Calculated properties

* gaseous TeBr3⁺, singlet, cation of: tellurium tribromide: ωB97X-D3(BJ) center–ligand internuclear distance R(Te–Br) 2.401 Å, smallest bromine–tellurium–bromine angle 99 degrees, ∠(Br–Te–Br)_max 100 degrees
* gaseous TeBr2⁺, doublet, cation of: tellurium dibromide: ωB97X-D3(BJ) center–ligand internuclear distance R(Te–Br) 2.380 Å, angle between two Te–Br bonds 101 degrees